Simulation summary

| formula | space group | case | functional | electronic density of states near the Fermi level (within about 0.2 eV) [states/eV per atom] |
|---|---|---|---|---|
| Pt2Se3Te | P3m1 | at 2 GPa | rVV10 | 0.324 |